Calculated properties

A randomly substituted solid solution of (GaxAl1−x)2O3 (x = 0.75) [R-3c] was studied in r2SCAN meta-GGA, where its atomic volume equals 9.3 Å³ per atom.
A randomly substituted solid solution of NbxW1−xS2 (x = 0.25) [R3m] was studied in r2SCAN+rVV10, where its atomic volume equals 18.3 Å³ per atom.
Within r2SCAN meta-GGA, a randomly substituted solid solution of ScVxAs1−xO4 (x = 0.25) [I4_1/amd] is found to have an atomic volume of 11.6 Å³ per atom.
Within r2SCAN meta-GGA, YSc3O6 [Ia-3] is found to have an atomic volume of 12.6 Å³ per atom.